According to r2SCAN, monoclinic BaIrIn (C2/m) has a shear modulus G of 21.7 GPa, an elastic modulus (E) of 55.7 GPa, a negative ratio of transverse to axial strain of 0.28, a crystallographic density D_x of 8.47 g/cm^3, a bulk modulus of 40.6 GPa and a universal anisotropy index A^U of 2.3. At the r2SCAN level, L21 Fe2TaGa shows an imaginary part of the interband dielectric function at 0.5 eV of 56, an imaginary part of the interband dielectric function at 0.75 eV of 30, an imaginary part of the interband dielectric function at 1 eV of 29, an imaginary part of the interband dielectric function at 1.25 eV of 28, an imaginary part of the interband dielectric function at 1.5 eV of 21 and an imaginary part of the interband dielectric function at 2 eV of 17.